TiSi$_2$(001) (Strukturbericht C54, clean surface), surface Ti atom (bonded to 2 H and 8 Si, and to B of the adsorbate; level with the adsorbate-free surface's top heavy atom) beside intact adsorbed B2H6, coverage 0.64 per nm²
functional: r2SCAN+rVV10
remark: the thin slab distorts; the surface is metastable, as it has a lower form; at best metastable, as a reacted form is lower
distance from Ti to its nearest bonded H neighbour: 2.07 angstrom
maximum bond distance r$_{max}$(Ti–H): 2.08 angstrom
distance from Ti to its nearest bonded Si neighbour: 2.52 angstrom
maximum bond distance r$_{max}$(Ti–Si): 3.04 angstrom
Ti–B(ads) bond length: 2.37 angstrom